First-principles data

We ran B3LYP-D4/C-PCM on the third transition state in the aqueous cleavage of the Mo-O bond of MoO2(OH)-OMoO2OH (a cluster model of MoO3) by two HF (3 further explicit waters, etchant at 1 mol/L, its parts already together, a path on which the metal first binds the new group; at this point: H transfer) and found that its d(Mo–O) for the bond to the leaving group is 2.249 angstrom and its magnitude of the imaginary frequency ν‡ is 722 1/cm.
When H at an interstitial site in amorphous In-Ga-Zn oxide (In:Ga:Zn = 5:1:3 at. ratio) (168-atom supercell, sample 6, EF at the CBM, referenced to ½H₂) is calculated with HSE06 (relaxed in HSE06) (remark: a learned potential made the glass; the activation energy is too high, to judge by measurements), the E_form,min + E_mig (long-range), charge +1 is 0.05 eV.
We ran HSE on the F_O defect in a-Ga-Zn-O (Ga/Zn = 1/5) (at the oxygen site bound to gallium at 1.82 and 1.84 Å and to zinc at 1.98 Å before defect formation) (remark: a learned potential made the glass; not checked against measurements; one site in one model) and found that its reaction energy ΔE for V_O (charge 0) + ½F₂ → filled site (charge +1) with EF at the conduction band minimum (negative if favourable) is -4.11 eV and its reaction energy ΔE for V_O (charge +2) + ½F₂ → filled site (charge +1) with EF at the conduction band minimum (negative if favourable) is -4.39 eV.
When thermal ABC-type ALD of RuAl (A = Ru₃(CO)₁₂, B = Al(CH₃)₂Cl, C = H₂) on Al-terminated RuAl(100) (doses: 10 Pa for 2 s then 100 Pa for 10 s then 100 Pa for 10 s, with 5 s purges) is calculated with a mean-field microkinetic model on r2SCAN+rVV10//rev-vdW-DF2 (worse than guessing on published processes) (remark: this model missed its lab check; growth from the precursor alone may be false; the model has no sink for the precursor's carbon, so any that stays limits growth; no growth of RuAl, with solid C favoured; that may be false, as this functional puts deposition too far uphill), the net Al deposition per ALD cycle at 100 °C is 0.00 atoms/nm², the net Ru deposition per ALD cycle at 100 °C is 0.00 atoms/nm², the net Al deposition per ALD cycle at 200 °C is 0.00 atoms/nm² and the net Ru deposition per ALD cycle at 200 °C is 0.00 atoms/nm².